{"formula": "GdAgSi", "sg": "P-62m, No. 189", "xc": "HSE06", "net magnetic moment μ [μB per atom]": 2.35}